Simulation summary

| formula | space group | system | functional | remark | result |
|---|---|---|---|---|---|
| Cu₂BaGeSe₄ | No. 23 | +0.75% biaxial strain parallel to (001) | PBEsol | - | V/N 25.0 Å^3/atom |
| La4PSbBi2 | P2/m | - | r2SCAN | - | mean interatomic distance between lanthanum and its 6 nearest neighbouring atoms 3.246 angstrom |
| ordered Hg₀.₂₅Mg₀.₇₅S₀.₇₅Se₀.₂₅ | No. 160 | - | r2SCAN | without LO-TO splitting | highest Γ-point phonon frequency 388 1/cm |
| Ti₆SeO₅ | No. 189 | +1% biaxial strain parallel to (10-10) | PBEsol | - | minimum optical phonon frequency ω_min at the Γ point (imaginary modes negative) 166.8 1/cm |